DFT results

Calculations on CsSn(CO3)F in No. 8 with r²SCAN yield a ΔEf of -1.89 eV/atom.